| Compound | Symmetry | Case | Method | Result |
|---|---|---|---|---|
| LiNiSO4F | P-1 | neutral Ni vacancy (site 2 of 2), 32-atom cell | PBEsol | total magnetization of the cell 0.000 Bohr magnetons; max. atomic spin moment ms 1.633 Bohr magnetons |
| AgAl3Ga4 | #2 | - | rVV10 | density of states within about 0.4 eV of the Fermi energy 0.395 states/eV per atom |